Calculated properties

| crystal | case | theory | remark | adsorption energy (negative if bound) [eV] |
|---|---|---|---|---|
| EtSH adsorbed on hydroxylated bixbyite Y2O3(111), with 3.1 bridging OH per nm² | coverage 0.52 per nm², intact | ωB97M-V//r2SCAN+rVV10 | not checked against measurements; at best metastable, as a reacted form is lower in r2SCAN+rVV10 | -0.75 |